{"compound": "Y6Co2Sn", "space_group": "No. 71", "method": "r2SCAN", "mass per unit volume [g/cc]": 5.51, "energy relative to competing phases [meV/atom]": 32, "E_coh per atom [eV/atom]": 4.44, "Fermi-level density of states [per eV per atom]": 0.54}
{"compound": "FeB4", "space_group": "P42/nmc", "method": "PBE", "mass per unit volume [g/cc]": 4.86, "energy relative to competing phases [meV/atom]": 118, "E_coh per atom [eV/atom]": 6.05}
{"compound": "Pb2CdTeO6", "space_group": "No. 14", "expt.": "Pb2CdTeO6 (monoclinic): density 8.932 g/cm³ (calculated from X-ray cell)", "method": "r2SCAN", "mass per unit volume [g/cc]": 8.86, "energy relative to competing phases [meV/atom]": 16, "E_coh per atom [eV/atom]": 3.87}
{"compound": "KTlCl4", "space_group": "No. 88", "method": "PBE", "mass per unit volume [g/cc]": 3.20, "energy relative to competing phases [meV/atom]": -38, "E_coh per atom [eV/atom]": 2.62}
{"compound": "LiFeBO3", "space_group": "No. 176", "method": "r2SCAN+U", "mass per unit volume [g/cc]": 3.43, "energy relative to competing phases [meV/atom]": 67}
{"compound": "Cs2AgAsSe4", "space_group": "No. 70", "method": "PBE", "mass per unit volume [g/cc]": 4.16, "energy relative to competing phases [meV/atom]": 14, "E_coh per atom [eV/atom]": 2.79}
{"compound": "Zn4FeScO7", "space_group": "R3m", "method": "r2SCAN+U", "mass per unit volume [g/cc]": 5.20, "energy relative to competing phases [meV/atom]": 20}
{"compound": "Rb2Na3TlSe4", "space_group": "P42/nnm", "system": "no spin", "method": "r2SCAN+rVV10", "mass per unit volume [g/cc]": 4.18, "E_coh per atom [eV/atom]": 2.92}
{"compound": "CaAl4", "space_group": "I4/mmm", "expt.": "CaAl4 (phase not stated): density 2.33 g/cm³ (X-ray density)", "method": "r2SCAN", "mass per unit volume [g/cc]": 2.34, "energy relative to competing phases [meV/atom]": 1, "E_coh per atom [eV/atom]": 3.51, "Fermi-level density of states [per eV per atom]": 0.28}
{"compound": "Mn2ZnGe", "space_group": "No. 123", "method": "r2SCAN", "mass per unit volume [g/cc]": 7.32, "energy relative to competing phases [meV/atom]": 34, "E_coh per atom [eV/atom]": 3.08, "Fermi-level density of states [per eV per atom]": 0.33}
{"compound": "RbSmSe2", "space_group": "No. 166", "method": "r2SCAN+rVV10", "mass per unit volume [g/cc]": 5.19, "energy relative to competing phases [meV/atom]": -171}
{"compound": "YOs4B4", "space_group": "No. 137", "system": "no spin", "method": "PBE", "mass per unit volume [g/cc]": 13.73, "E_coh per atom [eV/atom]": 7.26, "Fermi-level density of states [per eV per atom]": 0.46}